compound	space group	method	E_f [eV per atom]
PaBeGe	P63/mmc	r2SCAN	-0.47